With PBEsol ΔSCF on r2SCAN+rVV10 geometries, we obtain for a surface Al atom (bonded to 3 N, and to C of the adsorbate; 1.8 Å below the adsorbate-free surface's top heavy atom) beside intact adsorbed CO on AlN(0001) with 3/4 ML of F (1 ML = one per top-layer Al atom) (adsorbate coverage of 1.00 per nm²) (remark: its lab check passed, but had no case like this; the slab has an unscreened polarization field; the slab's own field lowers the top's lines by roughly 0.55 eV against the substrate's; a bond of the surface opens) a binding energy offset of the aluminum 2p3/2 photoemission peak from the substrate's own peak of 0.42 eV.